We ran DFT (r2SCAN) on RuSeTe [P213, no. 198] and found that its lattice constant a is 6.214 angstrom.